Calculated properties

Within CCSD(T)//ωB97X-D3(BJ), the gas-phase dissociative electron attachment e⁻ + CF3OCF=CF2 → CF3OCCF2 + F⁻ (parent molecule: perfluoro(methyl vinyl ether)) (remark: not checked against measurements) is found to have a thermodynamic energy threshold E_thr at 0 K of 1.89 eV.